Simulation summary

rev-vdW-DF2 gives the band of the rock of SiH2 bonded to two Si (the lower in wavenumber of 2 such; one mode per cell) at the reacting site before the step H* + H* → H2(g) (with one atom from each of two neighbouring top atoms that aren't dimerised (SiH-H and SiH-H); each site atom also has an outer H) on H-covered Si(001)-2×1 (2.4 nm² cell) (remark: not checked against measurements; less sure, as it couples to atoms that were held) an IIR per cell (E ⊥ surface) of 0.0 km/mol.
r2SCAN+rVV10 predicts that the band of the bend of OH bonded to Si (mixed with the Si-O stretch of OH bonded to Si; motion of the slab's own bonds; the 3rd highest in wavenumber of 3 such; one mode per cell) at the reacting site after the step O-H* + SiH3(NiPr2) → O-SiH3* + HNiPr2 on amorphous SiO2 surface with 4.1 OH groups per nm² (cell area 1.5 nm²) (remark: not checked against measurements; one small patch, and a learned potential made the glass; the product may have lower forms; less sure, as it couples to atoms that were held) has an IIR per cell (E ⊥ surface) of 43 km/mol.